Simulation summary

DFT-HSE06 run on Si dangling bond (backed by two Si and one O) with B in place of the Si near the interface of HfO2/SiO2 on Si(001), 0.5 Å into the Si from interface 4, the lower (001) face of Si against SiO2 (remark: one site in one model; not checked against measurements) finished: passivation reaction energy (negative if exothermic) exchanging atoms with α-rhombohedral B and Si (Fermi level at mid-gap of Si) = -0.36 eV